Computed values

| Compound | Case | Method | Computed direct gap E<sub>g</sub>,dir [eV] | experimental value |
|---|---|---|---|---|
| B1 NaF | +2% biaxial strain in the (001) plane, other dimensions held | DFT (PBE) | 5.824 | unstrained NaF (Fm-3m): band gap 11.9 eV |